Simulation summary

| crystal | space group | functional | volume per atom [Å^3/atom] |
|---|---|---|---|
| tetragonal TaWS | P4/nmm | r2SCAN+rVV10 | 17.1 |
| cubic Ba₂InPaO₆ | Fm3̄m | r2SCAN | 16.1 |
| Cs2AgSb | Cmcm | PBE | 43.8 |
| CoCrVO5 | C2/c | PBE+U | 12.2 |